Computed values

Compound & Case & Functional & Remark & Result \\
\hline
thermal ALD of copper on Cu(111) with [CuCl]3 as the precursor and HCOOH as the co-reactant & doses: 10 Pa for 2 s then 100 Pa for 10 s, with 5 s purges & a mean-field microkinetic model on optB88-vdW//rev-vdW-DF2 (worse than guessing on published processes) & this model missed its lab check; growth may be false or begin too cold, as the functionals may put it too far downhill & lowest temperature of the ALD window (scanned from 50 to 400 °C) 150 °C; highest temperature of the ALD window (scanned from 50 to 400 °C) 400 °C \\
Rh growth on Rh(100) by thermal ALD with alternating pulses of Rh(Cp)(COD) and O$_{2}$ & doses: 10 Pa for 2 s then 100 Pa for 10 s, with 5 s purges, cod: 1,5-cyclooctadiene & a mean-field microkinetic model on r2SCAN+rVV10//rev-vdW-DF2 (worse than guessing on published processes) & this model missed its lab check; the model has no sink for the precursor's carbon, so any that stays limits growth; saturation is unsure, as dense layers rebuild the surface & lowest temperature of the ALD window (scanned from 50 to 400 °C) 200 °C \\